First-principles data

| crystal | symmetry | system | method | substitutional energy [eV] |
|---|---|---|---|---|
| Ga6AlAs5Sb2 | P1 | Te substituting for Sb (next to 3 Al and 1 Ga), 1 in 6 | PET-OMAD-S (machine-learned potential) | -0.39 |